Simulation summary

* Re_5 cluster on the bare TiSi2(001) surface of the C54 phase, most stable of the structures adsorbed flat: r²SCAN+rVV10 (remark: the thin slab distorts; the surface is metastable, as it has a lower form) min. d(Re–Re), intracluster 2.43 Å, distance to the nearest surface Si atom 2.33 Å, total Bader charge of the cluster -2.73 e, net spin magnetization of the cluster by Hirshfeld partitioning 1.7 μ_B, E_adh, frozen free-cluster reference (positive = bound) 18.65 eV
* a-SiO2 terminated by OH at an areal density of 4.1 nm⁻², band of the O-H stretch of hydrogen-bonded OH bonded to Si (the highest in wavenumber of 3 such; one mode per cell) at the reacting site before the step O-H* + (O)2Hf(NEtMe)2* → (O)3Hf(NEtMe)* + HNEtMe (earlier: Hf(NEtMe)4 binds at O-H and loses NEtMe as HNEtMe, then the grafted group loses NEtMe as HNEtMe to another O-H), A_cell = 1.5 nm²: PBEsol (remark: not checked against measurements; one small patch, and a learned potential made the glass; rough, from few k-points) infrared intensity per cell, sum of the two in-plane polarizations 1300 km/mol
* pristine Si0.5Ge0.5(100) with buckled dimers in a p(2×2) arrangement, Cl atom (bonded to Si of the surface; one of 2 alike) of reacted Cl2 (split into 2 × Cl (on Si)), adsorption density 0.82 nm⁻²: r²SCAN on r²SCAN+rVV10 geometries (remark: one random arrangement of the alloy; other products may be lower) atoms-in-molecules (AIM) charge on Cl in the ground state -0.77 e, QTAIM charge of Cl in the presence of the core hole, including the hole's charge -0.03 e, core-hole-induced increase in the adsorbate's Bader electron count (overestimates CT) 0.25, difference between the highest and lowest initial-state Cl 2p3/2 shifts of like atoms 0.33 eV
* isolated slab with 6 metal-atom layers built from bulk P21/c HfO2 in the (-111) orientation, with 2 H2O taken up on each face, doped with 1 Al for Hf and 1 interstitial H per 44 Å² cell, dopants in the middle layers: PBEsol on r²SCAN+rVV10 geometries (remark: not checked against measurements; sensitive to the arrangement of H) doping-induced change in vacuum-level offset (absolute value) 0.22 eV
* octafluorocyclobutane adsorbed on fluorinated bixbyite Y2O3(111), with 3.1 bridging F per nm², coverage 0.52 × 10¹⁴ cm⁻², molecular state: r²SCAN+rVV10 (remark: not checked against measurements) adsorption energy E_ads (negative = exothermic) -0.65 eV
* second activated complex formed as H3PO4 splits the tantalum–oxygen bond of TaO(OH)2-OTaO(OH)2 (a cluster mimicking Ta2O5) in aqueous solution, 1 further explicit water, etchant at 1 mol/L, a path on which the metal first binds the new group; at this point: Ta-O forms and H transfer: B3LYP-D4/C-PCM length of the Ta–O bond to the leaving group 1.943 Å, unsigned wavenumber of the imaginary mode 792 cm-1, length of the forming Ta–O bond 2.550 Å, angle between the incoming and leaving groups at the reaction center 85 deg
* an intermediate of the gas-phase silylation IrCl(CO)3 + SiH2Cl2 → Ir(SiHCl2)(CO)3 + HCl, singlet, whose only reacting bonds are the old Ir-Cl and the new Ir-Si: ωB97M-V//ωB97X-D3(BJ) (remark: not checked against measurements) H − H(separated reactants) at 298 K -81.9 kJ/mol
* splitting of Zn(OH)(H2O)2-OZn(OH)(H2O)2 at the Zn-O linkage by aqueous HCl etchant (cluster model for IGZO, ITO and other In, Ga, Zn or Sn oxides), 1 M pre-complexed etchant, +3 explicit H2O, new metal-ligand bond forms first: r²SCAN-D4/SMD//B3LYP-D4 (remark: this method missed its lab check; the metal has fewer neighbors than in many solids, so may react far more easily than its film; the metal may hold too few waters; ωB97M-V's barriers on metals are below measured ones; forms with a further bridge, which can be much lower, were left out) Gibbs free energy of activation ΔG‡ at 25 °C for the greatest climb from the reactants or any previously reached minimum 41.9 kJ/mol, log10 of the Eyring rate constant per bond (s⁻¹) at 25 °C and 1 M preassociated etchant 5.5
* Sn-alloyed polar Pca2₁ Hf0.5Zr0.5O2 with Sn on 6.25% of cation sites, (001) thin film, in-plane biaxial strain +2%, one Hf15Zr15Sn2O64 quasirandom supercell, homogeneous ferroelectric switching along the Pbcm path in which O²⁻ penetrates the cation planes: r²SCAN (remark: not checked against measurements) ferroelectric switching energy barrier 183.0 meV per formula unit, ΔE between final and initial polarization states, E_final − E_initial, with dopants kept on their original sites 0.9 meV per formula unit, half the switched polarization along c 77.1 μC/cm²
* rhombohedral BaTiO3 in No. 160, zinc-on-titanium substitution (Zn(Ti)): r²SCAN Bader charge of the Zn atom in charge state 0 1.36 e, Bader charge of the Zn atom in charge state -2 1.37 e
* intragranular diffusion of Ni in bulk Rh: PBEsol (remark: the same calculation in r2SCAN missed its lab check) energy of substitutional Ni above the most favourable Ni configuration there 0.00 eV, ΔE(Ni_Rh–V_Rh) vs. the lowest-energy Ni configuration there 2.03 eV
* hexagonal La2O3, nitrogen-silicon pair (N(O)–Si(La)), charge +1, spin 1/2, on the O site with 6 La at a mean 2.73 Å, about Cs symmetry, nucleus: La with 6 O at 2.37 to 2.68 Å and 1 N at 2.69 Å, 2.69 Å from the atom with the most spin, mean of 2 alike: HSE06 (remark: this charge is never the stable one; the isotropic part lacks core polarization) ¹³⁹La isotropic hyperfine coupling constant -16.2 MHz, lanthanum-139 axial hyperfine parameter b (with A∥ = a + 2b) 3.08 MHz
* product complex (PC) for the ligand exchange GaF3(g) + SnCl4(g) → GaClF2(g) + SnCl3F(g), in the singlet electronic state: ωB97M-V//ωB97X-D3(BJ) (remark: not checked against measurements) H − H(separated reactants) at 298 K -111.0 kJ/mol
* reaction SiH3Cl* → SiH2Cl* + H* on Ru/Si-terminated CsCl-type RuSi(110) with 2.1 trimethylenemethane (tmm) per nm² preadsorbed, 0.97 nm² cell, tmm: trimethylenemethane: rev-vdW-DF2 (remark: not checked against measurements; it may split as it lands) reaction energy for separately adsorbed reactants and products -0.17 eV
* amorphous Ga-Zn oxide (Ga:Zn = 1:1), Ga atom (bonded to 5 O; 3.98 Å from the defect) at an O vacancy (charge 0; the missing O was bonded to 2 Ga and 1 Zn; nearest metals Ga at 1.2 Å, Ga at 1.6 Å, Zn at 2.1 Å, Zn at 2.8 Å and Ga at 3.2 Å): HSE06 on r²SCAN geometries (remark: such values missed their lab check; a learned potential made the glass) ⁷¹Ga quadrupole coupling constant (C_Q) -16.9 MHz
* reaction AlH(CH3)2* → AlH(CH3)* + CH3* on Al-terminated Al3Ti(110) precovered with 3.6 N(CH3)2 per nm², lateral cell area: 1.4 nm²: harmonic transition-state theory on optB88-vdW//rev-vdW-DF2 (remark: the same calculation in rev-vdW-DF2 missed its lab check on clean surfaces' barriers; the saddle has no imaginary mode on a rigid slab; the layer rearranges into a higher form than its reference, and a lower one may exist; any barrier to entering the layer is left out) base-10 logarithm of the reaction probability per incident gas molecule at 300 °C, if not blocked by the layer 0.0